{"formula": "amorphous InGaZnO4 cooled from the melt at 3 K/ps", "case": "O atom (bonded to 1 In, 1 Ga and 2 Zn; to 2 In and 1 Zn without the defect; 2.60 Å from the defect) at interstitial H (charge -1; as a hydroxyl; nearest metals Ga at 2.4 Å, Ga at 2.5 Å, Zn at 2.5 Å, Ga at 2.6 Å and In at 2.7 Å)", "xc": "HSE06 on r2SCAN geometries", "remark": "such values missed their lab check; a learned potential made the glass; metals trap two of the electrons, and in HSE06 such forms are almost never as stable as charge +1; includes a lasting rearrangement of the glass; the sign means little, as η is near 1", "electric quadrupole coupling constant C_Q of the O-17 nucleus [MHz]": -2.97}